Simulation summary

| compound | case | theory | remark | energy of the heaped or upright form less the flat-lying form [eV] |
|---|---|---|---|---|
| a 3-atom Mo cluster on α-cristobalite SiO2(101) with 4.9 NH2 per nm² | unreacted with the surface | GGA-PBEsol | the same calculation in r2SCAN+rVV10 missed its lab check; may include a change of the surface itself; rests on an intact structure that is metastable against reacting with the surface; the program warned about an electronic state; the surface is metastable, as it has a lower form | -0.46 |
| graphene with an adsorbed In_3 cluster | unreacted with the surface | rev-vdW-DF2 | the same calculation in r2SCAN+rVV10 missed its lab check | 0.16 |
| a 3-atom Ti cluster on Si(111), with one CH3 on each top Si atom | unreacted with the surface | rev-vdW-DF2 | the same calculation in r2SCAN+rVV10 missed its lab check; rests on an intact structure that is metastable against reacting with the surface | 0.08 |
| cluster of 5 Ag atoms on W(110) | unreacted with the surface | RPBE | the same calculation in r2SCAN+rVV10 missed its lab check | 0.68 |
| a 6-atom Sn cluster on bare α-Al2O3(0001) | unreacted with the surface | r2SCAN+rVV10 | this method missed its lab check; the flat form isn't level | -0.44 |
| a 3-atom Al cluster on monolayer h-BN | unreacted with the surface | GGA-PBEsol | the same calculation in r2SCAN+rVV10 missed its lab check | -0.13 |
| W_5 on TiN(111) whose next N layer is fully replaced by O | unreacted with the surface | r2SCAN+rVV10 | this method missed its lab check; an idealized termination | -1.16 |
| a 5-atom W cluster on bare cubic TaN(100), distorted | unreacted with the surface | RPBE | the same calculation in r2SCAN+rVV10 missed its lab check; rests on an intact structure that is metastable against reacting with the surface; a soft, vacancy-free slab, unlike the real crystal | -0.91 |
| supported W_4 cluster on a single layer of WSe₂ | unreacted with the surface | GGA-PBEsol | the same calculation in r2SCAN+rVV10 missed its lab check | -1.16 |
| a 2-atom W cluster on bare β-Si3N4(0001) | unreacted with the surface | r2SCAN+rVV10 | this method missed its lab check; an atom lies within the surface; rests on an intact structure that is metastable against reacting with the surface; the surface is metastable, as it has a lower form; the flat form isn't level | 0.25 |
| a 5-atom Mo cluster on bare GaN(10-10) | unreacted with the surface | r2SCAN+rVV10 | this method missed its lab check | 0.89 |
| clean TaC(100) surface with an adsorbed Rh_3 cluster | unreacted with the surface | RPBE | the same calculation in r2SCAN+rVV10 missed its lab check | 1.58 |
| supported Rh_4 cluster on a single layer of WS₂ | unreacted with the surface | rev-vdW-DF2 | the same calculation in r2SCAN+rVV10 missed its lab check | -0.50 |
| a 5-atom Ir cluster on monolayer MoS2 | unreacted with the surface | GGA-PBEsol | the same calculation in r2SCAN+rVV10 missed its lab check; the program warned about an electronic state; the flat form isn't level | -1.26 |
| 4-atom Mo cluster on the unpassivated (001) surface of β-Mo₂N-type tetragonal W₂N | unreacted with the surface | RPBE | the same calculation in r2SCAN+rVV10 missed its lab check; rests on an intact structure that is metastable against reacting with the surface; the surface is metastable, as it has a lower form | 1.27 |
| cluster of 6 In atoms on Ta(110) | unreacted with the surface | GGA-PBEsol | the same calculation in r2SCAN+rVV10 missed its lab check; a larger cell may hold a lower, longer shape | 0.87 |